Calculated properties

## KAg3F4 (Pm-3n)
r2SCAN results
number of 3p electrons per potassium atom in filled states: 6.0
centroid of the occupied K 3p PDOS (E_VBM = 0): -12.61 eV
number of 4d electrons per silver atom in filled states: 9.9
centroid of the occupied Ag 4d PDOS (E_VBM = 0): -2.12 eV
number of 2p electrons per fluorine atom in filled states: 5.7
centroid of the occupied F 2p PDOS (E_VBM = 0): -4.31 eV

## calcite-type lutetium borate
r2SCAN results
number of 5d electrons per lutetium atom in filled states: 1.1
centroid of the occupied Lu 5d PDOS (E_VBM = 0): -3.38 eV
number of 4f electrons per lutetium atom in filled states: 14
centroid of the occupied Lu 4f PDOS (E_VBM = 0): -1.84 eV
number of 2p electrons per boron atom in filled states: 1.0
centroid of the occupied B 2p PDOS (E_VBM = 0): -4.57 eV

## monoclinic La3RuC4 (No. 12)
r2SCAN results
number of 2p electrons per carbon atom in filled states: 3.0
mean energy of the filled carbon 2p states measured from the Fermi level: -4.68 eV

## monoclinic CrNpOS2 (No. 12)
r2SCAN results
number of 2p electrons per oxygen atom in filled states: 4.7
mean energy of the filled oxygen 2p states measured from the Fermi level: -5.21 eV
number of 3p electrons per sulfur atom in filled states: 4.6
mean energy of the filled sulfur 3p states measured from the Fermi level: -4.02 eV